According to DD-PBE0 on r2SCAN+rVV10 geometries, SrO:Be (rock salt, 1 Be_Sr in 16 f.u.) (relaxed to zero stress, R3m symmetry) (remark: not checked against measurements) has a calculated energy gap of 5.81 eV.

At the PBEsol on r2SCAN geometries level, the recoil ejection of Al from the surface of bare Al(110) surface (out-of-plane outward kick to Al, surface bonds 11 Al-Al, 1.28 Å below the highest atom, 0.90 nm² cell, T 0 K) (remark: the same calculation in r2SCAN missed its lab check on differences between elements' cohesive energies) shows a single-point removal energy of neutral Al with no geometry optimization of 4.56 eV.

According to rev-vdW-DF2, gaseous Zr(C7H15N2O)4 (C7H15N2O has SMILES CCN(C)C([O-])=NC(C)C) (from the P21/c structure with 4 formula units per primitive unit cell, hypothetical, modelled on the Hf analogue's crystal packing) has a permanent dipole moment of 0.82 D, a ⟨Zr–O⟩ of 2.211 Å and a ⟨Zr–N⟩ of 2.308 Å.

At the r2SCAN+rVV10//rev-vdW-DF2 level, the reaction (CH3)2NNH2* → N(CH3)2* + NH2* on Ru(0001) precovered with 9.8 NH per nm² (1.02 nm² cell) (remark: the same calculation in rev-vdW-DF2 missed its lab check on clean surfaces' barriers; the layer rearranges into a higher form than its reference, and a lower one may exist; any barrier to entering the layer is left out) shows a transition-state level on the energy profile, with the gas-phase reactant as zero of -0.13 eV.

At the ωB97M-V with measured sublimation enthalpies level, WCl5(g) + 5/4 N2H4(g) → W(s) + 5/4 N2(g) + 5 HCl(g) (remark: this method missed its lab check) shows a heat of reaction at 298 K (ΔH) of -1.22 eV.

According to rev-vdW-DF2//r2SCAN+rVV10, the etch step Cl(g) → Cl (on its neighbour Si), with none of the surface's bonds parted (the first reaction of Cl• near the Si-Si back bond of (*Ge)(*GeCl)(*Si)SiCl) on Si0.5Ge0.5(100)-(2×1), with one Cl on each dimer atom (1.22 nm² cell) (remark: not checked against measurements; one random arrangement of the alloy; without the halogen atom's spin-orbit coupling) has an adsorption energy E_ads prior to reaction, with negative values for exothermic adsorption of -0.43 eV.

At the optB88-vdW on rev-vdW-DF2 geometries level, an ordered monolayer of the thiol C4H10S (R-SH → RS* + H*, R = butyl, H* on a surface anion) on β-Ga2O3, clean (010) surface (Γ = 1.46 molecules nm⁻², 1/cell) (remark: not checked against measurements; the uncoated surface has a lower, rebuilt form) shows an average reaction energy per adsorbate (uncoated surface and gas as reference, negative = favourable) of -3.16 eV.

According to DFT (PBEsol), the band of the wag of AsH2 bonded to Si (one mode per cell) at the reacting site after the step AsH3(g) → AsH2* + H* (at the two atoms of one dimer (bare Si and bare Si)) on clean Si0.75Ge0.25(001)-2×1 (2.4 nm² cell) (remark: not checked against measurements; the product may have lower forms; rough, from few k-points) has an IR band intensity per simulation cell (sum over both field directions parallel to the surface) of 43 km/mol.

According to DFT (PBEsol), the band of the N-C stretch of CH2 bonded to C and N (mixed with the rock of CH3 bonded to C; the higher in wavenumber of 2 such; one mode per cell) at the reacting site after the step Si-H* + Hf(NEt2)4 → Si-Hf(NEt2)3* + HNEt2 on H-terminated Si(100)-(2×1) (one H per dimer atom) (supercell cross-section 1.2 nm²) (remark: not checked against measurements; the product may have lower forms; rough, from few k-points) has an IR band intensity per simulation cell (sum over both field directions parallel to the surface) of 51 km/mol.

According to HSE06 ΔSCF on r2SCAN+rVV10 geometries, a surface Zn atom (bonded to 3 O, and to N of the adsorbate; 0.1 Å below the adsorbate-free surface's top heavy atom; one of 2 alike) beside the adsorbed product of the step Sn(NMe2)4 → Sn(NMe2)3* + NMe2* on bare wurtzite ZnO(10-10) (coverage 0.75 per nm²) (remark: its lab check passed, but had no case like this; the product may have lower forms) has a ΔBE(Zn 2p3/2) vs. the substrate peak of 0.60 eV.

At the DFT (PBEsol) level, perovskite-type SrTiO3 in which sodium replaces 1 of the strontium atoms and tantalum replaces 1 of the titanium atoms in 8 formula units (one fully relaxed SQS supercell, Cm symmetry, a_pc ≤ b_pc ≤ c_pc) (remark: not checked against measurements) shows a unit-cell dimension a of 3.892 Å, a b of 3.904 Å, a c of 3.904 Å, a formula-unit volume of 59.30 Å³, a ⟨B–X–B⟩ angle (B = octahedral cation, X = bridging anion) of 169.0 ° and a largest absolute difference between a cell angle and 90° of 0.1 °.

At the r2SCAN meta-GGA level, Cu substituting for Sc at the coincidence interface of Al3Sc(111) with N-terminated wurtzite AlN(000-1) (areal solute density 1/1.16 nm⁻², commensurate 4:13 surface cells, θ = 13.9°, ε(AlN) = 3.2%, 3.2%) (remark: not checked against measurements; an idealized interface, with no sites tried inside the AlN; the conductor would break within itself first; the fracture surfaces are metastable) shows a ΔE_FS of a substitutional solute, bulk Al3Sc site to Al3Sc fracture surface (negative if bound) of -1.51 eV.

At the PBEsol ΔSCF on r2SCAN+rVV10 geometries level, a P atom (bonded to 3 H, and to Hf of the surface) of intact adsorbed PH3 on fluorinated (-111) face of monoclinic-phase HfO2 carrying 18.3 fluorine atoms per square nanometer (coverage = 0.76/nm2) (remark: not checked against measurements; the surface is metastable, as it has a lower form; a bond of the surface opens) shows a P 2p3/2 chemical shift referenced to the phosphorus atom bonded to 3 H in the free PH3 molecule of 0.35 eV.

According to DFT (PBEsol), TiO2 (I41/amd, #141) (anatase-type lattice, resolved shear along [010] on the (001) plane, with the other five stress components relaxed) has a true (Cauchy) shear stress when sheared by 1.4% of 0.65 GPa, a true (Cauchy) shear stress when sheared by 3.5% of 1.63 GPa, a true (Cauchy) shear stress when sheared by 7% of 3.09 GPa, a true (Cauchy) shear stress when sheared by 10.5% of 4.23 GPa, a true (Cauchy) shear stress when sheared by 14% of 4.84 GPa and a true (Cauchy) shear stress when sheared by 17.5% of 5.33 GPa.

According to HSE06 hybrid DFT, S on As's site next to a vacancy of Ga in zinc-blende GaAs (F-43m) (net spin 1 μB at charge -1 and 0 μB at charge -2) (remark: such barriers missed their lab check, and real ones can be far lower) has a classical e⁻ capture barrier (CCD curve crossing, q_initial = -1) of 0.65 eV, an electron capture barrier from Marcus theory (initial charge state -1) of 0.88 eV and a Marcus activation energy for hole capture by the defect in charge state -2 of 0.20 eV.

According to DFT-LDA, wurtzite AlN with Y on 8.33% of the cation sites ((0001) film at 0% biaxial strain, one quasi-random Al44Y4N48 cell, uniform polarization reversal through the layered hexagonal structure) has a P_s along c (ΔP/2) of 127.7 μC cm⁻².